Q: What does DFT-PBE give for Mo2SSe2Te [P3m1, trigonal] (P3m1-ordered, unlike-pair fraction 23%) (remark: doubtful: it includes the strain energy of another functional's geometry)?
A: The energy relative to the P3m1 order with 31% unlike pairs is -6.966 meV/atom.